{"formula": "CH2CCH2* → CH2CCH* + H* on Al/Cu-terminated η2-CuAl(001) (axes b < c < a)", "xc": "rev-vdW-DF2", "C-H bond length in the transition state (breaking bond) [Å]": 1.75, "TS imaginary mode frequency with a frozen slab (absolute value) [1/cm]": 460, "Q_ads^TS (Bader, net) [e]": -2.03, "ZPE correction to Ea,fwd [eV]": -0.20}
{"formula": "reaction Rh(CH2CHCHCH2)(Cp)* → Rh(cyclo[CCHCHCHCH])(CH2CHCHCH2)* + H* on Rh(211) precovered with 11.2 H per nm²", "case": "1.78 nm² surface supercell", "xc": "rev-vdW-DF2", "C-H bond length in the transition state (breaking bond) [Å]": 1.70, "TS imaginary mode frequency with a frozen slab (absolute value) [1/cm]": 636, "Q_ads^TS (Bader, net) [e]": -0.04, "ZPE correction to Ea,fwd [eV]": -0.11}
{"formula": "the reaction (CH3)2NNH2* → CH3N(CH2)NH2* + H* on Ru(0001) precovered with 1.9 chd per nm²", "case": "1.59 nm² cell, chd: 1,3-cyclohexadiene", "xc": "rev-vdW-DF2", "C-H bond length in the transition state (breaking bond) [Å]": 1.40, "TS imaginary mode frequency with a frozen slab (absolute value) [1/cm]": 838, "Q_ads^TS (Bader, net) [e]": -0.02, "ZPE correction to Ea,fwd [eV]": -0.15}
{"formula": "the reaction C2H5* → C2H4* + H* on Al-terminated D023-ZrAl3(110)", "xc": "rev-vdW-DF2", "C-H bond length in the transition state (breaking bond) [Å]": 1.65, "TS imaginary mode frequency with a frozen slab (absolute value) [1/cm]": 735, "Q_ads^TS (Bader, net) [e]": -0.80, "ZPE correction to Ea,fwd [eV]": -0.17}
{"formula": "Ni(CH2CHCH2)2* dissociation to Ni(CH2CHCH2)(CH2CHCH)* and H* on the Al/Ni-terminated NiAl(110) surface at a preadsorbed CH2CHCH2 coverage of 2.1 nm⁻²", "case": "0.94 nm² surface supercell", "xc": "rev-vdW-DF2", "C-H bond length in the transition state (breaking bond) [Å]": 1.52, "TS imaginary mode frequency with a frozen slab (absolute value) [1/cm]": 699, "Q_ads^TS (Bader, net) [e]": -0.59, "ZPE correction to Ea,fwd [eV]": -0.15}
{"formula": "reaction Ti(N(CH3)2)2Cl2* → Ti(CH3NCH2)(N(CH3)2)Cl2* + H* on Si-terminated C54-TiSi2(111) precovered with 8.8 Cl per nm²", "case": "1.36 nm² surface supercell", "xc": "rev-vdW-DF2", "remark": "the barrier may be too high, as the path starts above the reactants' lowest state; the surface itself rearranges; counts from the reactant's rearranged layer; the top may be too high, as its layer is in a higher form than the reactant's; the search may have missed a lower arrangement of the layer; may include a further rebuilding of the surface", "C-H bond length in the transition state (breaking bond) [Å]": 1.85, "TS imaginary mode frequency with a frozen slab (absolute value) [1/cm]": 538, "Q_ads^TS (Bader, net) [e]": 0.09, "ZPE correction to Ea,fwd [eV]": -0.16}
{"formula": "*Ir(CH2CHCH2)2 + *O → *Ir(CH2CHCH2)(CH2CHCH) + *OH on Ir(100)", "xc": "rev-vdW-DF2", "C-H bond length in the transition state (breaking bond) [Å]": 1.41, "length of the forming H-O bond in the transition state [Å]": 1.18, "TS imaginary mode frequency with a frozen slab (absolute value) [1/cm]": 1248, "Q_ads^TS (Bader, net) [e]": -0.74, "ZPE correction to Ea,fwd [eV]": -0.18}
{"formula": "loss of one H atom from adsorbed HCO to the surface, forming CO* and H*, on Si-terminated Mo5Si3(110)", "xc": "rev-vdW-DF2", "C-H bond length in the transition state (breaking bond) [Å]": 1.20, "TS imaginary mode frequency with a frozen slab (absolute value) [1/cm]": 304, "Q_ads^TS (Bader, net) [e]": -0.70, "ZPE correction to Ea,fwd [eV]": -0.08}
{"formula": "elementary step CH3N(CH2)CH2CH2N(CH3)CH3* → CH3N(CH3)CH2CH2N(CH2)CH2* + H* at the Co/Si-terminated (110) surface of CoSi2", "xc": "rev-vdW-DF2", "remark": "the barrier may be too low, as DFT didn't follow the whole path", "C-H bond length in the transition state (breaking bond) [Å]": 1.58, "TS imaginary mode frequency with a frozen slab (absolute value) [1/cm]": 628, "Q_ads^TS (Bader, net) [e]": -1.09, "ZPE correction to Ea,fwd [eV]": -0.18}
{"formula": "bimolecular surface step between Pt(acac)* and O* on Pt(111) that yields Pt(CH3C(O)CHC(CH2)O)* + OH*", "case": "acac: acetylacetonate", "xc": "rev-vdW-DF2", "remark": "the barrier may be too low, as DFT didn't follow the whole path", "C-H bond length in the transition state (breaking bond) [Å]": 1.59, "length of the forming H-O bond in the transition state [Å]": 1.09, "TS imaginary mode frequency with a frozen slab (absolute value) [1/cm]": 155, "Q_ads^TS (Bader, net) [e]": -0.37, "ZPE correction to Ea,fwd [eV]": -0.13}
{"formula": "the reaction Rh(CH2CHCH2)(CO)2* → Rh(CH2CHCH)(CO)2* + H* on Si-terminated MnP-type RhSi(011) (axes b < a < c) precovered with 12.6 Si per nm²", "case": "1.58 nm² cell", "xc": "rev-vdW-DF2", "remark": "the surface itself rearranges; the search may have missed a lower arrangement of the layer", "C-H bond length in the transition state (breaking bond) [Å]": 1.44, "TS imaginary mode frequency with a frozen slab (absolute value) [1/cm]": 729, "Q_ads^TS (Bader, net) [e]": -1.17, "ZPE correction to Ea,fwd [eV]": -0.16}
{"formula": "surface reaction CH3C(CH3)O_ads → CH3C(CH2)O_ads + H_ads on single-crystal W(110)", "xc": "rev-vdW-DF2", "C-H bond length in the transition state (breaking bond) [Å]": 1.50, "TS imaginary mode frequency with a frozen slab (absolute value) [1/cm]": 932, "Q_ads^TS (Bader, net) [e]": -1.07, "ZPE correction to Ea,fwd [eV]": -0.12}
{"formula": "bond-breaking step (CH3)3CNH2* → CH3C(CH2)(CH3)NH2* + hydrogen adatom on molybdenum (110) with a preadsorbed (CH3)3CN density of 2.9 nm⁻²", "case": "1.75 nm² surface supercell", "xc": "rev-vdW-DF2", "C-H bond length in the transition state (breaking bond) [Å]": 1.54, "TS imaginary mode frequency with a frozen slab (absolute value) [1/cm]": 1082, "Q_ads^TS (Bader, net) [e]": -0.38, "ZPE correction to Ea,fwd [eV]": -0.18}
{"formula": "the reaction Ni(acac)2* → Ni(CH3C(O)CHC(CH2)O)(acac)* + H* on Ni/Si-terminated NiSi(111) precovered with 1.3 acac per nm²", "case": "1.54 nm² cell, acac: acetylacetonate", "xc": "rev-vdW-DF2", "C-H bond length in the transition state (breaking bond) [Å]": 1.99, "TS imaginary mode frequency with a frozen slab (absolute value) [1/cm]": 388, "Q_ads^TS (Bader, net) [e]": -3.12, "ZPE correction to Ea,fwd [eV]": -0.18}
{"formula": "loss of one H atom from adsorbed CH3N(CH3)CH2CH2N to the surface, forming CH3N(CH2)CH2CH2N* and H*, on Al-terminated Ni2Al3(10-11)", "xc": "rev-vdW-DF2", "C-H bond length in the transition state (breaking bond) [Å]": 1.55, "TS imaginary mode frequency with a frozen slab (absolute value) [1/cm]": 1385, "Q_ads^TS (Bader, net) [e]": -2.66, "ZPE correction to Ea,fwd [eV]": -0.23}
{"formula": "elementary step CH2CCH* → CHCCH* + H* at the Hf/N-terminated (100) surface of HfN", "xc": "rev-vdW-DF2", "C-H bond length in the transition state (breaking bond) [Å]": 1.65, "TS imaginary mode frequency with a frozen slab (absolute value) [1/cm]": 964, "Q_ads^TS (Bader, net) [e]": -1.31, "ZPE correction to Ea,fwd [eV]": -0.18}
{"formula": "reaction Ru(EtCp)* → Ru(cyclo[C(CH2CH2)CHCHCHCH])* + H* on Al/Ru-terminated RuAl(110)", "xc": "rev-vdW-DF2", "C-H bond length in the transition state (breaking bond) [Å]": 1.59, "TS imaginary mode frequency with a frozen slab (absolute value) [1/cm]": 961, "Q_ads^TS (Bader, net) [e]": -0.60, "ZPE correction to Ea,fwd [eV]": -0.14}
{"formula": "the reaction Cu(P(CH3)3)(acac)* → Cu(CH3C(O)CHC(CH2)O)(P(CH3)3)* + H* on Al-terminated θ-CuAl2(001) precovered with 5.5 CH3 per nm²", "case": "1.83 nm² cell, acac: acetylacetonate", "xc": "rev-vdW-DF2", "remark": "the surface itself rearranges; the layer rearranges into a higher form than its reference, and a lower one may exist", "C-H bond length in the transition state (breaking bond) [Å]": 1.64, "TS imaginary mode frequency with a frozen slab (absolute value) [1/cm]": 1167, "Q_ads^TS (Bader, net) [e]": -3.35, "ZPE correction to Ea,fwd [eV]": -0.21}
{"formula": "H-elimination step cyclo[CCHCHCHCHCH]* → cyclo[CCCHCHCHCH]* + H* on a Ti5Si3(0001) slab with Si/Ti termination", "xc": "rev-vdW-DF2", "remark": "the program warned about an electronic state", "C-H bond length in the transition state (breaking bond) [Å]": 1.47, "TS imaginary mode frequency with a frozen slab (absolute value) [1/cm]": 942, "ZPE correction to Ea,fwd [eV]": -0.15}
{"formula": "reaction Ti(CH3)Cl3* → Ti(CH2)Cl3* + H* on Al-terminated γ-TiAl(110) precovered with 19.0 Ti per nm²", "case": "1.37 nm² surface supercell", "xc": "rev-vdW-DF2", "remark": "the surface itself rearranges; the layer rearranges into a lower form than its reference", "C-H bond length in the transition state (breaking bond) [Å]": 1.53, "TS imaginary mode frequency with a frozen slab (absolute value) [1/cm]": 1052, "ZPE correction to Ea,fwd [eV]": -0.15}